IrRhTi4 (space group P4/mmm, no. 123) by DFT (PBEsol) -> bulk modulus B 187 GPa
Zn2PAt (space group I-42d) by mBEEF -> computed lowest direct band-gap energy E_dir 1.705 eV
In7NP6 (space group Imm2, no. 44), neutral V_In (site 4 of 4), 28-atom host supercell, chemical potentials taken from the elemental phases by PBEsol+D3(BJ) (remark: doubtful: it includes the strain energy of another functional's geometry) -> E_f 4.3 eV
Cu4FeS4 (space group I-42m, no. 121) by rMS-RPBEl -> computed Eg 0.0 eV